DFT results

* CdPt3O6 (space group Cmmm, No. 65), (021) face: DFT (r2SCAN) (remark: on (021), nearest to O and Pt) ΔE‡(H2O* dissociation, this run's XC functional) 0.05 eV, ETS for H2O dissociation with this run's functional -1.11 eV, dissociative adsorption energy of H2O (adjacent fragments) with the functional used in this run -1.50 eV